DFT results

## K2Br3 (space group R-3c)
PBEsol results
theoretical E_gap: 0.0 eV

## Zr2WMoS8 (space group Pm), +1% biaxial strain in the (001) plane
GFN1-xTB (tight binding) results
remark: doubtful: it relaxed to a cell whose proportions differ from the given one's by over 8%
theoretical E_gap: 0.1 eV